Simulation summary

formula	system	functional	remark	result
one Zr atom on free-standing pristine monolayer 1T-PtSe2	where it lands	r2SCAN+rVV10	this method missed its lab check	out-of-plane distance from the center plane of the sheet 2.85 angstrom
isolated Ir atom on substrate-free 1H-MoS2 single layer with two side-by-side through-thickness S divacancies	at the first-order saddle point of the penetration path	r2SCAN+rVV10	-	out-of-plane distance from the center plane of the sheet 0.09 angstrom; Bader charge on the Ir atom -0.73 e; Hirshfeld spin population of Ir, N↑ − N↓ 0.04 Bohr magnetons; total magnetisation 1 Bohr magnetons; distance of closest approach between Ir and Mo atoms 2.30 angstrom; deformation energy of the sheet 2.86 eV
Cu adatom on a free-standing 1H-WS2 monolayer with a V_S2 column vacancy (top and bottom S of the same column missing)	adsorbed state, relaxed	r2SCAN+rVV10	this method missed its lab check	out-of-plane distance from the center plane of the sheet 1.95 angstrom
isolated Pd atom on substrate-free 1H-MoSe2 single layer with two side-by-side through-thickness Se divacancies	at the first-order saddle point of the penetration path	r2SCAN+rVV10	-	out-of-plane distance from the center plane of the sheet 0.50 angstrom; Bader charge on the Pd atom -0.18 e; Hirshfeld spin population of Pd, N↑ − N↓ 0.00 Bohr magnetons; total magnetisation 0 Bohr magnetons; distance of closest approach between Pd and Mo atoms 2.31 angstrom; distance of closest approach between Pd and Se atoms 2.62 angstrom
one Re atom on free-standing monolayer h-BN with a single B vacancy whose 3 rim atoms are replaced by O	at the first-order saddle point of the penetration path	r2SCAN+rVV10	the top is a crossing of two electronic states	out-of-plane distance from the center plane of the sheet 1.11 angstrom; Bader charge on the Re atom 0.69 e; Hirshfeld spin population of Re, N↑ − N↓ 2.47 Bohr magnetons; total magnetisation 3 Bohr magnetons; distance of closest approach between Re and O atoms 2.02 angstrom; distance of closest approach between Re and B atoms 2.11 angstrom
one Li atom on free-standing monolayer 1T-TiS2 with two S vacancies, one in each face and as close as they can be	at the transition state for passing through	r2SCAN+rVV10	-	out-of-plane distance from the center plane of the sheet 0.00 angstrom; Bader charge on the Li atom 0.87 e; Hirshfeld spin population of Li, N↑ − N↓ 0.00 Bohr magnetons; total magnetisation 1 Bohr magnetons; distance of closest approach between Li and Ti atoms 2.55 angstrom; deformation energy of the sheet 0.85 eV
single Na atom on suspended monolayer h-BN with a six-atom nanopore (one ring missing), 6 rim atoms each saturated by one H	at the first-order saddle point of the penetration path	r2SCAN+rVV10	-	out-of-plane distance from the center plane of the sheet 0.11 angstrom; Bader charge on the Na atom 0.76 e; Hirshfeld spin population of Na, N↑ − N↓ 0.20 Bohr magnetons; total magnetisation 1 Bohr magnetons; distance of closest approach between Na and H atoms 2.07 angstrom; distance of closest approach between Na and B atoms 2.66 angstrom
Ga (single atom) / free-standing pristine 1L InSe	adsorbed state, relaxed	r2SCAN+rVV10	this method missed its lab check	out-of-plane distance from the center plane of the sheet 4.44 angstrom
single K atom on freestanding graphene with a V3 defect	adsorbed state, relaxed	r2SCAN+rVV10	this method missed its lab check	out-of-plane distance from the center plane of the sheet 2.14 angstrom
Sn adatom on a free-standing 1H-TaS2 monolayer with a V_S2 column vacancy (top and bottom S of the same column missing)	adsorbed state, relaxed	rev-vdW-DF2	the same calculation in r2SCAN+rVV10 missed its lab check	out-of-plane distance from the center plane of the sheet 2.68 angstrom
single Pd atom on S-deficient freestanding monolayer 1T-TiS2, with a closest pair of S atoms removed from the top and bottom surfaces	at the first-order saddle point of the penetration path	r2SCAN+rVV10	-	out-of-plane distance from the center plane of the sheet 1.47 angstrom; Bader charge on the Pd atom -0.25 e; Hirshfeld spin population of Pd, N↑ − N↓ 0.18 Bohr magnetons; total magnetisation 3.95 Bohr magnetons; distance of closest approach between Pd and S atoms 2.42 angstrom; distance of closest approach between Pd and Ti atoms 2.52 angstrom
one Nb atom on free-standing graphene with a V1 defect (single C vacancy)	at the first-order saddle point of the penetration path	r2SCAN+rVV10	-	out-of-plane distance from the center plane of the sheet 0.35 angstrom; Bader charge on the Nb atom 1.70 e; Hirshfeld spin population of Nb, N↑ − N↓ 0.75 Bohr magnetons; total magnetisation 1 Bohr magnetons; distance of closest approach between Nb and C atoms 1.90 angstrom; deformation energy of the sheet 4.05 eV
one He atom on free-standing monolayer h-BN with a triangular nine-atom hole (six B and three N) whose 9 rim atoms each carry one H	at the maximum of the minimum-energy path through the sheet	r2SCAN+rVV10	-	vertical distance from the central plane of the sheet 0.00 angstrom; lateral distance d_lat to the centre of the defect 0.41 angstrom; He Bader charge -0.01 e; minimum interatomic distance d_min between guest helium and the sheet's hydrogen 2.33 angstrom; minimum interatomic distance d_min between guest helium and the sheet's nitrogen 3.06 angstrom; pore widening, taken as the average in-plane shift of the nearest atoms away from the guest 0.02 angstrom
one In atom on suspended single-layer 1H-MoSe2 with a vacancy cluster of one Mo plus its six nearest-neighbour Se atoms	adsorbed state, relaxed	r2SCAN+rVV10	this method missed its lab check	out-of-plane distance from the center plane of the sheet 0.00 angstrom
one Ru atom on free-standing monolayer 1T-HfS2 with two S vacancies, one in each face and as close as they can be	at the transition state for passing through	r2SCAN+rVV10	-	out-of-plane distance from the center plane of the sheet 0.09 angstrom; Bader charge on the Ru atom -0.67 e; distance of closest approach between Ru and Hf atoms 2.36 angstrom; distance of closest approach between Ru and S atoms 2.42 angstrom; deformation energy of the sheet 1.57 eV
Pb single atom on pristine 1T-phase HfS2 monolayer, free-standing	adsorbed state, relaxed	r2SCAN+rVV10	this method missed its lab check	out-of-plane distance from the center plane of the sheet 3.35 angstrom